DFT results

Crystal  Symmetry  System  Theory  Remark  Result
Si  Fd$\bar{3}$m  substitutional W on the Si site at the 90° Shockley partial dislocation, Burgers vector 1/6⟨112⟩, line along ⟨110⟩, glide plane (111), core structure: glide set, with the double-period reconstruction, one defect per 15.4 Å of line  r2SCAN  this method missed its lab check  defect–dislocation binding energy at midgap E$_F$, q = -1 at the core and q = 0 in the bulk, positive for attraction 0.85 eV; dislocation binding energy of the defect with charge 0, positive if attractive 0.84 eV; dislocation binding energy of the defect with charge -1, positive if attractive 1.25 eV
quartz (SiO$_2$)  P3$_2$21  B$_\text{i}$, spin magnetic moments of 0 and 1 μB in charge states +3 and +2, respectively  HSE06  one charge is never the lowest (negative U); an unsure charge correction; one vibration describes it poorly; such values missed their lab check  dimensionless Huang–Rhys coupling constant S for the defect relaxing in charge state +3 from its charge +2 geometry 52; effective phonon energy ħΩ in charge state +3, along the +3/+2 configuration coordinate 65 meV; effective phonon energy ħΩ in charge state +2, along the +3/+2 configuration coordinate 46 meV